formula & symmetry & theory & result \\
\hline
tetragonal Bi2AuBa5O & No. 123 & r2SCAN+rVV10 & bulk modulus B 34 GPa \\
orthorhombic SnZn3Nb12 & No. 47 & r²SCAN & wavelength at the reflectance minimum 480 nm; R at the reflectance dip 55 % \\
Ir9In5B4 & P-62m & r²SCAN & B 2p electron count per atom (filled states) 2.5; occupied B 2p band center relative to the Fermi level -5.08 eV \\
monoclinic OsCuYb2O6 & No. 12 & r2SCAN+U & net magnetic moment μ 0.00 μ_B/atom \\